Calculated properties

Within PET-MAD-S 1.6 (machine-learned potential), K2HgF6 in Fm-3m is found to have a polycrystalline longitudinal elastic wave velocity v_l of 2.838 km/s, a transverse acoustic velocity v_T in polycrystalline form of 1.435 km/s and a Debye characteristic temperature from elastic data of 189.7 K. Within r²SCAN, orthorhombic Ga₅P₂AsSb₂ in Imm2 is found to have a polycrystalline longitudinal elastic wave velocity v_l of 5.037 km/s, a transverse acoustic velocity v_T in polycrystalline form of 2.979 km/s and a Debye characteristic temperature from elastic data of 340.6 K. Within EAM (force field), Pd7Ag in Fm-3m is found to have a polycrystalline longitudinal elastic wave velocity v_l of 4.544 km/s, a transverse acoustic velocity v_T in polycrystalline form of 1.965 km/s and a Debye characteristic temperature from elastic data of 268.3 K. cubic FePb₂AsO₆ in Fm-3m was studied in PET-OMat-S (machine-learned potential) (remark: not the ground state), where its polycrystalline longitudinal elastic wave velocity v_l equals 5.432 km/s, its transverse acoustic velocity v_T in polycrystalline form equals 2.924 km/s and its Debye characteristic temperature from elastic data equals 422.8 K. cubic LiRu₂Mn in Fm-3m was studied in MACE-MPA-0 (machine-learned potential) (remark: not the ground state), where its polycrystalline longitudinal elastic wave velocity v_l equals 5.300 km/s, its transverse acoustic velocity v_T in polycrystalline form equals 2.759 km/s and its Debye characteristic temperature from elastic data equals 397.2 K. cubic NpO₂ in Fm-3m was studied in rVV10+U (remark: doubtful), where its polycrystalline longitudinal elastic wave velocity v_l equals 5.338 km/s, its transverse acoustic velocity v_T in polycrystalline form equals 2.713 km/s and its Debye characteristic temperature from elastic data equals 375.7 K. When ZnTe (F-43m) is measured, the longitudinal speed of sound is 3.8 km/s (298 K) and the Debye temperature is 220 K. Within Stillinger-Weber (force field), cubic ZnTe in F-43m is found to have a polycrystalline longitudinal elastic wave velocity v_l of 3.712 km/s, a transverse acoustic velocity v_T in polycrystalline form of 1.882 km/s and a Debye characteristic temperature from elastic data of 205.8 K. monoclinic Co₅Ta in C2/m was studied in GGA-PBEsol, where its polycrystalline longitudinal elastic wave velocity v_l equals 5.719 km/s, its transverse acoustic velocity v_T in polycrystalline form equals 3.004 km/s and its Debye characteristic temperature from elastic data equals 445.5 K. Within PET-OMat-S (machine-learned potential), cubic MgSn₃S₄ in Pm-3m is found to have a polycrystalline longitudinal elastic wave velocity v_l of 4.689 km/s, a transverse acoustic velocity v_T in polycrystalline form of 2.531 km/s and a Debye characteristic temperature from elastic data of 293.3 K. Mn3FeRu12 in Im-3m was studied in MACE-MPA-0 (machine-learned potential), where its polycrystalline longitudinal elastic wave velocity v_l equals 6.426 km/s, its transverse acoustic velocity v_T in polycrystalline form equals 3.693 km/s and its Debye characteristic temperature from elastic data equals 513.2 K. orthorhombic AlIn₃GaN₅ in Imm2 was studied in HSE06, where its polycrystalline longitudinal elastic wave velocity v_l equals 6.520 km/s, its transverse acoustic velocity v_T in polycrystalline form equals 3.491 km/s and its Debye characteristic temperature from elastic data equals 487.9 K. cubic Fe₅Hf in F-43m was studied in PET-OMat-S (machine-learned potential), where its polycrystalline longitudinal elastic wave velocity v_l equals 5.065 km/s, its transverse acoustic velocity v_T in polycrystalline form equals 2.653 km/s and its Debye characteristic temperature from elastic data equals 376.6 K.